We ran HSE06 ΔSCF on r²SCAN+rVV10 geometries on a surface Ga atom (bonded to 3 As, and to N of the adsorbate; 0.2 Å below the adsorbate-free surface's top heavy atom) beside intact adsorbed Ta(NMe2)5 on bare GaAs(110) surface (coverage 0.74 per nm²) (remark: its lab check passed, but had no case like this) and found that its core-level Ga 2p3/2 binding-energy shift (relative to the substrate's own line) is -0.16 eV.
We ran HSE06 ΔSCF on r²SCAN+rVV10 geometries on a surface Ga atom (bonded to 3 N, and to F of the adsorbate; 0.1 Å below the adsorbate-free surface's top heavy atom) beside intact adsorbed XeF2 on bare GaN(10-10) surface (coverage 1.01 per nm²) (remark: its lab check passed, but had no case like this; at best metastable, as a reacted form is lower) and found that its core-level Ga 2p3/2 binding-energy shift (relative to the substrate's own line) is 0.42 eV.